{"compound": "clean Si(100)-p(2×2) asymmetric-dimer surface after addition of 13.5 F/nm²", "system": "one impact of a neutral 75 eV Ar atom, incident along the surface normal, impact point 0.1 Å from the centre of the widest gap among the topmost atoms, path 1.44 Å from F at 0.5 Å below the top and 0.89 Å from Si at 3.5 Å below the top, substrate at 0 K, depths relative to the highest host atom, positive downward", "method": "r2SCAN molecular dynamics", "remark": "one trajectory, not a mean", "distance of the incident particle from the nearest target atom 21.5 fs into the simulation [Å]": 1.90, "distance of the incident particle from the nearest target atom 25.1 fs into the simulation [Å]": 2.08, "distance of the incident particle from the nearest target atom 32 fs into the simulation [Å]": 1.29, "distance of the incident particle from the nearest target atom 49.4 fs into the simulation [Å]": 2.23, "distance of the incident particle from the nearest target atom 166.3 fs into the simulation [Å]": 2.81, "distance of the incident particle from the nearest target atom 343.3 fs into the simulation [Å]": 2.83}